HSE06 + spin-orbit coupling run on InGaAs (In content 43.75%)–AlGaAs (Al content 56.25%) heterointerface, (001) orientation, at the in-plane lattice constant of In₀.₂₅Al₀.₇₅As finished: CBM of Al₀.₅₆₂₅Ga₀.₄₃₇₅As relative to In₀.₄₃₇₅Ga₀.₅₆₂₅As = 0.717 eV, VBM of In₀.₄₃₇₅Ga₀.₅₆₂₅As relative to Al₀.₅₆₂₅Ga₀.₄₃₇₅As = 0.311 eV, calculated band gap Eg of In₀.₄₃₇₅Ga₀.₅₆₂₅As = 0.743 eV, calculated band gap Eg of Al₀.₅₆₂₅Ga₀.₄₃₇₅As = 1.77 eV
a dielectric-dependent hybrid + spin-orbit coupling run on K₀.₅Ag₀.₅NbO₃–AgNbO₃ heterointerface, (001) orientation, at the in-plane lattice constant of SrTiO₃ (remark: this method failed a lab check: barrier for electrons) finished: CBM of AgNbO₃ relative to K₀.₅Ag₀.₅NbO₃ = -0.0169 eV